When Ga₂Hf₃Sb in Pbcm is calculated with DFT (r2SCAN), the compression modulus is 129 GPa.

When Au₄Cu₂Ge in Cmmm is calculated with DFT (r2SCAN), the occupation n_4p per Ge atom is 3.3 and the occupied Ge 4p band center relative to the Fermi level is -4.40 eV.